* amorphous InGaZnO_x (In/Ga/Zn molar ratio 1/3/6), H atom (of a hydroxyl; nearest O at 1.013 and 1.61 Å; its O has Ga at 2.01 Å (which has 4 O), Zn at 2.07 Å (4 O), In at 2.27 Å (5 O)) at interstitial H (charge +1; as a hydroxyl; nearest metals Ga at 2.4 Å, In at 2.6 Å, In at 2.6 Å, Zn at 2.7 Å and Zn at 2.9 Å): LAK on r2SCAN geometries (remark: such values missed their lab check, which had only other elements; a learned potential made the glass) ²H quadrupole coupling constant C_Q 0.159 MHz, quadrupolar asymmetry parameter η$_Q$ 0.03
* fluorinated (0001)-oriented alpha-phase Al$_2$O$_3$, fluorine areal density 15.3×10¹⁴ cm⁻², ligand transfer F* + HI → I* + HF, which hands I to a top Al atom (originally bonded to 3 O and 3 F), cell area 1.37 nm²: RPBE//r2SCAN+rVV10 (remark: not checked against measurements) initial-state adsorption energy E$_{ads}$ (negative values indicate binding) 0.08 eV, net reaction energy including product desorption, relative to the separated reactants 2.09 eV, reaction energy before product desorption, relative to the separated reactants 2.15 eV, desorption energy of the volatile product -0.06 eV